gas-phase reaction Al(C2H5)2(CH3O) → AlH(C2H5)(CH3O) + C2H4
functional: ωB97M-V//PBE0-D3(BJ)
remark: this method missed its lab check
reaction enthalpy at 298 K: 120.1 kJ/mol

homogeneous gas reaction in which AlCl3 and AlI3 swap ligands to yield AlCl2I and AlClI2
functional: PBE0-D3(BJ)//ωB97X-D3(BJ)
remark: not checked against measurements
reaction enthalpy at 298 K: 2.3 kJ/mol

the gas-phase reaction SbH2(tBu) → SbH + isobutane
functional: ωB97M-V//PBE0-D3(BJ)
remark: not checked against measurements
reaction enthalpy at 298 K: 61.3 kJ/mol
Gibbs energy of reaction at 298 K and 1 bar: 20 kJ/mol
Gibbs energy of reaction at 500 K and 1 bar: -8 kJ/mol
Gibbs energy of reaction at 700 K and 1 bar: -34 kJ/mol

gas-phase reaction SeH(NEt2) → SeH(NHEt) + C2H4
functional: ωB97M-V//PBE0-D3(BJ)
remark: not checked against measurements
reaction enthalpy at 298 K: 82.0 kJ/mol
Gibbs energy of reaction at 298 K and 1 bar: 31 kJ/mol
Gibbs energy of reaction at 500 K and 1 bar: -4 kJ/mol
Gibbs energy of reaction at 700 K and 1 bar: -38 kJ/mol

gas-phase reaction BH2OH → BHOH + H
functional: PBE0-D3(BJ)
remark: not checked against measurements
reaction enthalpy at 298 K: 416.9 kJ/mol
reaction entropy at 298 K and 1 bar: 116 J/(mol K)

gas-phase abstraction Al(CH3CH(CH3)O)(CH3)2 + OH → Al(CH3C(CH3)O)(CH3)2 + H2O
functional: CCSD(T)//ωB97X-D3(BJ)
reaction enthalpy at 298 K: -104.1 kJ/mol

homogeneous gas reaction in which GeH4 and AlCl3 swap ligands to yield GeH3Cl and AlHCl2
functional: PBE0-D3(BJ)//ωB97X-D3(BJ)
remark: not checked against measurements
reaction enthalpy at 298 K: 78.4 kJ/mol

gas-phase proton-transfer reaction RhCl(PF3)2 + HCOOH → Rh(HCOO)(PF3)2 + HCl
functional: r²SCAN-D4//ωB97X-D3(BJ)
remark: the same calculation in ωB97M-V missed its lab check on transition metals' reaction enthalpies
reaction enthalpy at 298 K: -26.0 kJ/mol

the gas-phase reaction SiCl2 → SiCl + Cl
functional: r²SCAN+rVV10//PBE0-D3(BJ)
reaction enthalpy at 298 K: 434.2 kJ/mol

homogeneous gas reaction in which IrF6 and SiH2Cl2 swap ligands to yield IrClF5 and SiH2ClF
functional: CCSD(T)//ωB97X-D3(BJ)
remark: not checked against measurements; strong spin-orbit coupling is left out
reaction enthalpy at 298 K: -87.5 kJ/mol

gas-phase reaction Al(CH3)ClI → AlClI + CH3
functional: CCSD(T)//PBE0-D3(BJ)
remark: not checked against measurements
reaction enthalpy at 298 K: 340.2 kJ/mol

the gas-phase reaction SnMe4 + H2S → SnMe3(SH) + CH4
functional: CCSD(T)//PBE0-D3(BJ)
remark: not checked against measurements
reaction enthalpy at 298 K: -87.3 kJ/mol

gas-phase reaction SiH2I2 + NH3 → SiH2I(NH2) + HI
functional: r²SCAN-D4//PBE0-D3(BJ)
reaction enthalpy at 298 K: 16.1 kJ/mol

the gas-phase reaction Y(NEt2)3 → Y(NHEt)(NEt2)2 + C2H4
functional: ωB97M-V//PBE0-D3(BJ)
remark: not checked against measurements
reaction enthalpy at 298 K: 86.2 kJ/mol
Gibbs energy of reaction at 298 K and 1 bar: 27 kJ/mol
Gibbs energy of reaction at 500 K and 1 bar: -14 kJ/mol
Gibbs energy of reaction at 700 K and 1 bar: -54 kJ/mol

gas-phase reaction Hf(OMe)3(OtBu) → Hf(OH)(OMe)3 + Me2C=CH2
functional: r²SCAN-D4//PBE0-D3(BJ)
remark: not checked against measurements
reaction enthalpy at 298 K: 72.2 kJ/mol

the gas-phase reaction VH4 + NH3 → VH3(NH2) + H2
functional: CCSD(T)//PBE0-D3(BJ)
remark: not checked against measurements; a large T1 diagnostic
reaction enthalpy at 298 K: -142.7 kJ/mol

gas-phase reaction MoOF3 + NH3 → MoOF2(NH2) + HF
functional: r²SCAN-D4//PBE0-D3(BJ)
remark: not checked against measurements
reaction enthalpy at 298 K: 29.7 kJ/mol

gas-phase reaction MoOCl4 + Si(NH2)(OSiH3)3 → MoO(NH2)Cl3 + SiCl(OSiH3)3, second reactant: a molecular model of an amino group on oxide; surface modeled: silicon oxynitride
functional: ωB97M-V//ωB97X-D3(BJ)
remark: not checked against measurements
reaction enthalpy at 298 K: -16.3 kJ/mol
Gibbs energy of reaction at 100 °C and 1 bar: -26.2 kJ/mol
Gibbs energy of reaction at 200 °C and 1 bar: -28.0 kJ/mol
Gibbs energy of reaction at 300 °C and 1 bar: -29.7 kJ/mol
Gibbs energy of reaction at 400 °C and 1 bar: -31.2 kJ/mol

the gas-phase reaction MoBr4 + H2 → MoHBr3 + HBr
functional: CCSD(T)//PBE0-D3(BJ)
remark: not checked against measurements
reaction enthalpy at 298 K: 104.5 kJ/mol

gas-phase reaction VOCl3 + H2O → VOCl2(OH) + HCl
functional: ωB97M(2)//PBE0-D3(BJ)
remark: not checked against measurements
reaction enthalpy at 298 K: 10.7 kJ/mol

homogeneous gas reaction in which NbF5 and TiCl4 swap ligands to yield NbClF4 and TiCl3F
functional: r²SCAN-D4//ωB97X-D3(BJ)
remark: not checked against measurements
reaction enthalpy at 298 K: 3.1 kJ/mol

gas-phase reaction AlMe2(nBu) → AlHMe2 + C4H8, C4H8: 1-butene
functional: ωB97M-V//PBE0-D3(BJ)
remark: not checked against measurements
reaction enthalpy at 298 K: 118.5 kJ/mol
Gibbs energy of reaction at 298 K and 1 bar: 67 kJ/mol
Gibbs energy of reaction at 500 K and 1 bar: 31 kJ/mol
Gibbs energy of reaction at 700 K and 1 bar: -5 kJ/mol

gas-phase reaction IrO2 → Ir + O2
functional: optB88-vdW//PBE0-D3(BJ)
remark: not checked against measurements; spin-orbit coupling is treated only roughly
reaction enthalpy at 298 K: 532.3 kJ/mol

the gas-phase reaction Al(OtBu)3 → Al(OH)(OtBu)2 + Me2C=CH2
functional: CCSD(T)//PBE0-D3(BJ)
remark: not checked against measurements
reaction enthalpy at 298 K: 59.3 kJ/mol